Computed values

Crystal & Space group & Method & Result \\
\hline
Ag6ClGdO8 & #225 & r2SCAN & Gd atomic magnetic moment μ(Gd) 6.89 μ_B \\
cobalt plutonium chloride (Co2PuCl8) & #2 & r2SCAN+U+rVV10 & Pu atomic magnetic moment μ(Pu) 3.90 μ_B \\
lanthanum uranium sulfide (La2US5) & #62 & r2SCAN & U atomic magnetic moment μ(U) 1.88 μ_B \\
rubidium potassium manganese bromide (Rb3K3MnBr8) & #166 & r2SCAN+U+rVV10 & Mn atomic magnetic moment μ(Mn) 4.61 μ_B \\
thallium bismuth chromium oxide (TlBi2CrO6) & #146 & r2SCAN+U & Cr atomic magnetic moment μ(Cr) 2.45 μ_B \\
Eu2InNbO6 & P21/c & r2SCAN & Eu atomic magnetic moment μ(Eu) 6.62 μ_B; Nb atomic magnetic moment μ(Nb) 0.15 μ_B \\
cesium copper cobalt fluoride (Cs2Cu3CoF10) & #2 & r2SCAN+U & Co atomic magnetic moment μ(Co) -2.60 μ_B \\
rubidium mercury plutonium chloride (Rb2HgPuCl6) & #2 & r2SCAN+rVV10 & Hg atomic magnetic moment μ(Hg) -0.03 μ_B; Pu atomic magnetic moment μ(Pu) 3.89 μ_B \\
C18H22CuN4O6 & P-1 & r2SCAN+rVV10 & Cu atomic magnetic moment μ(Cu) 0.64 μ_B \\
CaO8P2Pu & #12 & r2SCAN+U & Pu atomic magnetic moment μ(Pu) 3.57 μ_B \\
cerium plutonium oxide (Ce3PuO7) & #63 & r2SCAN+U & Pu atomic magnetic moment μ(Pu) 3.56 μ_B \\
rubidium cerium fluoride (Rb3CeF8) & #139 & r2SCAN & Ce atomic magnetic moment μ(Ce) -0.04 μ_B; F atomic magnetic moment μ(F) 0.13 μ_B \\
intermetallic La4AuSn & #11 & r2SCAN & Sn atomic magnetic moment μ(Sn) -0.03 μ_B \\
strontium calcium copper germanide (SrCaCu2Ge2) & #164 & r2SCAN & Cu atomic magnetic moment μ(Cu) 0.04 μ_B; Ge atomic magnetic moment μ(Ge) 0.05 μ_B \\
rubidium uranium vanadium sulfide (Rb3U3VS8) & #166 & r2SCAN+rVV10 & U atomic magnetic moment μ(U) 2.19 μ_B; V atomic magnetic moment μ(V) 2.35 μ_B \\
zirconium manganese silicide (ZrMnSi) & #189 & r2SCAN & Zr atomic magnetic moment μ(Zr) -0.34 μ_B; Mn atomic magnetic moment μ(Mn) 3.25 μ_B \\